Calculated properties

r2SCAN meta-GGA predicts that La2FeAl intermetallic (Cm) has a La-5d N(EF) per eV per La atom of 0.52, a La-4f N(EF) per eV per La atom of 0.048, a Fe-3d N(EF) per eV per Fe atom of 0.28 and an Al-3p N(EF) per eV per Al atom of 0.20.
r2SCAN meta-GGA predicts that Ti2Mo (C2/m) has a Ti-3d N(EF) per eV per Ti atom of 1.23 and a Mo-4d N(EF) per eV per Mo atom of 0.71.
r2SCAN meta-GGA predicts that CoGaGe2 (cobalt gallium germanide) (Cmcm) has a Co-3d N(EF) per eV per Co atom of 0.67, a Ga-4s N(EF) per eV per Ga atom of 0.078, a Ga-4p N(EF) per eV per Ga atom of 0.12, a Ge-4s N(EF) per eV per Ge atom of 0.10 and a Ge-4p N(EF) per eV per Ge atom of 0.095.
r2SCAN meta-GGA gives Pd2Ag3Au4 intermetallic (C2/m) a Pd-4d N(EF) per eV per Pd atom of 0.27, an Ag-4d N(EF) per eV per Ag atom of 0.046 and an Au-5d N(EF) per eV per Au atom of 0.079.
r2SCAN meta-GGA predicts that Mn3Ir intermetallic (P63/mmc) has a Mn-3d N(EF) per eV per Mn atom of 0.38 and an Ir-5d N(EF) per eV per Ir atom of 0.32.
r2SCAN meta-GGA predicts that Ni3Pd2Pt3 intermetallic (C2/m) has a Ni-3d N(EF) per eV per Ni atom of 0.69, a Pd-4d N(EF) per eV per Pd atom of 0.63 and a Pt-5d N(EF) per eV per Pt atom of 0.67.
r2SCAN meta-GGA gives YCrSb3 (yttrium chromium antimonide) (Pbcm) an Y-4d N(EF) per eV per Y atom of 0.37, a Cr-3d N(EF) per eV per Cr atom of 0.53, a Sb-5s N(EF) per eV per Sb atom of 0.040 and a Sb-5p N(EF) per eV per Sb atom of 0.29.
r2SCAN meta-GGA predicts that La2PdZn3 (Fmmm) has a La-5d N(EF) per eV per La atom of 1.36, a La-4f N(EF) per eV per La atom of 0.15, a Pd-4d N(EF) per eV per Pd atom of 0.14 and a Zn-3d N(EF) per eV per Zn atom of 0.009.
r2SCAN meta-GGA predicts that Ag14ZnIn intermetallic (Amm2) has an Ag-4d N(EF) per eV per Ag atom of 0.045, a Zn-3d N(EF) per eV per Zn atom of 0.006, an In-5s N(EF) per eV per In atom of 0.12 and an In-5p N(EF) per eV per In atom of 0.58.
r2SCAN meta-GGA predicts that La3Mg3Ir2Pt (P-62m) has a La-5d N(EF) per eV per La atom of 0.75, a La-4f N(EF) per eV per La atom of 0.072, an Ir-5d N(EF) per eV per Ir atom of 0.23 and a Pt-5d N(EF) per eV per Pt atom of 0.10.
r2SCAN+U gives Co5Cr3O16 (cobalt chromium oxide) (Cm) a Co-3d N(EF) per eV per Co atom of 0.098, a Cr-3d N(EF) per eV per Cr atom of 0.35 and an O-2p N(EF) per eV per O atom of 0.11.
r2SCAN meta-GGA gives YSc2RhGa3Ge2 (Amm2) an Y-4d N(EF) per eV per Y atom of 0.37, a Sc-3d N(EF) per eV per Sc atom of 0.51, a Rh-4d N(EF) per eV per Rh atom of 0.19, a Ga-4s N(EF) per eV per Ga atom of 0.010, a Ga-4p N(EF) per eV per Ga atom of 0.13 and a Ge-4s N(EF) per eV per Ge atom of 0.012.